DFT results

In6AlN7 (R3m) | HISS | calculated largest gap near E_F: 1.605 eV | calculated energy gap between occupied and unoccupied states: 1.605 eV
GaB4P4Sb (I-4) | DFT (PBEsol) | cell volume per atom: 14.1 Å^3/atom
Ag5Ga4(100) surface (I4/mmm), t_film = 9.9 Å | HSE06 hybrid DFT (remark: doubtful) | electronic DOS in a window of about ±0.2 eV centered on the Fermi energy: 0.268 states/eV per atom
Pd2AuIn (P4/mmm), neutral C in an interstitial position, 32-atom cell, μ_i = μ_i(pure element) | PET-OMAD-S (machine-learned potential) | formation energy: 2.87 eV
Y2NBi (P4/nmm) | r2SCAN+rVV10 | electronic DOS in a window of about ±0.2 eV centered on the Fermi energy: 0.074 states/eV per atom
Au8Al(101) surface (I4/mmm), t_film = 10.8 Å | HSEsol | work function Φ: 5.08 eV
CuMn2S4 (I41/amd), Zn substitutional on Mn, on 1 of 8 sublattice sites | MACE-MPA-0 (machine-learned potential) | substitutional energy: 0.69 eV
V6AlFeN2 (Amm2) | DFT (PBEsol) | mean interatomic distance between aluminum and its 8 nearest neighbouring atoms: 2.602 Å
SrCu2Sn (R-3m) | r2SCAN meta-GGA | formation energy per atom: -0.29 eV atom⁻¹
Zr3Zn4In2(110) surface (C2/m), t_film = 7.9 Å | r2SCAN meta-GGA | electronic DOS in a window of about ±0.2 eV centered on the Fermi energy: 0.797 states/eV per atom
Mn5Te6 (R-3) | DFT (PBEsol) | net magnetic moment μ: 1.52 μB per atom
Mn2FeB2 (P4/mbm) | DFT-LDA | net magnetic moment μ: 0.77 μB per atom
MoRuCoAl9 (R3), Au substituting for Co, 1 in 4 | r2SCAN meta-GGA (remark: doubtful: the cells may differ in a second way, such as a distortion that only some of them made, so their differences needn't come from the stated change) | change in average atomic volume: 1.526 %
PbSe(10-10) surface (P63/mmc), t_film = 3.6 Å | HSE12+SOC (remark: doubtful: it includes the strain energy of another functional's geometry) | specific surface energy: 0.42 J/m^2
Sr3Fe2SnO9 (P-3m1) | HSE06 hybrid DFT | electronic DOS in a window of about ±0.4 eV centered on the Fermi energy: 0.053 states/eV per atom | spin polarization P close to the Fermi level: 93.38 % | maximum atom-resolved spin moment: 3.650 Bohr magnetons
Y2Se3 (C2/m), neutral Y vacancy (site 3 of 3), supercell size: 30 atoms, chemical potential limit: Y-rich | DFT (PBEsol) | formation energy: 7.35 eV
RhAuSn2 (P-3m1), Ru substituting for Rh, 1 in 9 | MS-PBEl | electronic DOS in a window of about ±0.4 eV centered on the Fermi energy: 0.454 states/eV per atom
PbBiO2F (P21/m), (100) surface, 12.3 Å film | r2SCAN meta-GGA | IP: 5.53 eV
RuBi2O6 (C2/m), Si substitutional on Bi (8-fold site), on 1 of 8 sublattice sites | r2SCAN meta-GGA | electronic DOS in a window of about ±0.4 eV centered on the Fermi energy: 0.321 states/eV per atom
ordered Y2Ru3Si0.5Ge4.5 (P1), middle pair | SevenNet-0 (machine-learned potential) | pair interaction energy E_int (negative values indicate attraction): -0.004 eV
SnPo(110) surface (F-43m), t_film = 12.7 Å | mTASK | IP: 4.54 eV
Zr2Ti5N7 (I4/mmm), W substituting for Ti (site 3 of 3), 20% W | HSE06 hybrid DFT | electronic DOS in a window of about ±0.4 eV centered on the Fermi energy: 0.359 states/eV per atom
NbPt4Pd2 (C2/m), (100) surface, 8.7 Å film | r2SCAN meta-GGA | specific surface energy: 2.04 J/m^2
ZnBi2O4 (C2/m), Ge substitutional on Bi, on 1 of 8 sublattice sites | DFT-LDA | total magnetic moment per cell: 1 Bohr magnetons | maximum atom-resolved spin moment: 0.573 Bohr magnetons
CaMnFeGe2(100) surface (I-4m2), t_film = 7.7 Å | DFT-LDA | electronic DOS in a window of about ±0.2 eV centered on the Fermi energy: 0.682 states/eV per atom | spin polarization P close to the Fermi level: -37.40 % | maximum atom-resolved spin moment: 2.731 Bohr magnetons
TaRh2 (Cmcm) | PET-MAD-S 1.6 (machine-learned potential) | formation energy per atom: -0.57 eV atom⁻¹
Pd3Ag2Sn(001) surface (P2/m), t_film = 6.9 Å | r2SCAN meta-GGA | calculated band-gap energy: 0.00 eV
La3AgSnS7 (P63) | HSE06 hybrid DFT | calculated largest gap near E_F: 2.966 eV | calculated energy gap between occupied and unoccupied states: 2.966 eV
Ti2TaBi(110) surface (P4/mmm), t_film = 12.3 Å | vdW-DF3-opt1 | electronic DOS in a window of about ±0.2 eV centered on the Fermi energy: 0.900 states/eV per atom
Ti8V4Pd3Au (Cm) | DFT (PBEsol) | electronic DOS in a window of about ±0.4 eV centered on the Fermi energy: 1.023 states/eV per atom | ΔH_mix relative to Ti2VAu (Ama2) and Ti2VPd (Ama2): -0.720 meV/atom
La3RhIn3Si2 (P31m), Sn substitutional on In, on 1 of 9 sublattice sites | r2SCAN meta-GGA | substitutional energy: 0.17 eV
Au3In4Sn2 (I-4m2) | HSEsol (remark: doubtful) | electronic DOS in a window of about ±0.2 eV centered on the Fermi energy: 0.282 states/eV per atom